{"formula": "Li4Cu3CrO8", "sg": "R-3m", "xc": "r2SCAN+U", "volume [Å³ per atom]": 8.6}
{"formula": "monoclinic Bi₃FeMo₂O₁₂", "xc": "r2SCAN+U", "magnetic moment [μB per atom]": 0.00}
{"formula": "LaRuPN", "sg": "P4/nmm", "xc": "r²SCAN", "remark": "metallic, and in good metals electrons carry most of the heat", "bulk over shear modulus": 1.81, "longitudinal sound speed [km/s]": 6.44, "transverse sound speed [km/s]": 3.63, "mean sound speed [km/s]": 4.04, "Debye temperature [K]": 478, "minimum lattice thermal conductivity [W/(m K)]": 1.2}
{"formula": "PrEuCuS₃", "sg": "Pnma", "xc": "r²SCAN", "elastic constant (C11) [GPa]": 129, "elastic constant (C12) [GPa]": 33.5, "elastic constant (C13) [GPa]": 53.5, "elastic constant (C22) [GPa]": 131, "elastic constant (C23) [GPa]": 47.8, "elastic constant (C33) [GPa]": 111}
{"formula": "La₃Ni₂Zn₂", "sg": "C2/m", "xc": "r²SCAN", "computed band gap [eV]": 0.00}
{"formula": "Na5AgBr6", "sg": "C2/m", "xc": "r2SCAN+rVV10", "electron density of states mass [m_e]": 0.34, "effective density of conduction states at 300 K [per cm³]": 5e+18, "distance to the next conduction band [eV]": 2.12, "hole mass [m_e]": 2.5, "hole density of states mass [m_e]": 3.4, "effective density of valence states at 300 K [per cm³]": 1.6e+20}
{"formula": "SrMg₃SnN₄", "sg": "Cm", "xc": "r²SCAN", "electron density of states mass [m_e]": 0.22, "effective density of conduction states at 300 K [per cm³]": 2.6e+18, "distance to the next conduction band [eV]": 2.50, "hole mass [m_e]": 1.6, "hole density of states mass [m_e]": 3.9, "effective density of valence states at 300 K [per cm³]": 2e+20}
{"formula": "AgPS₃", "sg": "P4₂/mnm", "xc": "r2SCAN+rVV10", "mean Bader basin volume (Ag) [Å³]": 21.8, "mean Bader basin volume (P) [Å³]": 10.8, "mean Bader basin volume (S) [Å³]": 27.9}
{"formula": "Cu₆Zn₈Si", "sg": "R3̄", "xc": "r²SCAN", "absorption of a small sphere in water (400 to 700 nm) [μm²/μm³]": 17, "absorption of a small sphere in water (700 to 1350 nm) [μm²/μm³]": 3.6}
{"formula": "C₁₅H₁₁N₃O₆", "sg": "P1̄", "xc": "r2SCAN+rVV10", "formation energy [eV per atom]": -0.28}
{"formula": "CrNiB", "sg": "C2/m", "xc": "r²SCAN", "formation energy [eV per atom]": -0.27}
{"formula": "Co₇Ni₉", "sg": "Pm3̄m", "xc": "r²SCAN", "log moment slope with log volume": 0.34, "hydrostatic bulk modulus [GPa]": 191}